Formula  Space group  Theory  Mean distance from the Hg site to its 6 nearest neighbours [Å]
Hg3Mg3S4Se2  Cm, No. 8  PBEsol  2.846
Hg6Se7Sn2Te  Pm, No. 6  PBEsol  2.899
Hg6SeTe5  P2/m, No. 10  r2SCAN  3.110
AlHgO8W2  C2/c, No. 15  PBEsol  2.436
Hg2Pb6S3Se5  Pm, No. 6  r2SCAN  3.106
MgHgAs2O7  C2  PBEsol  2.330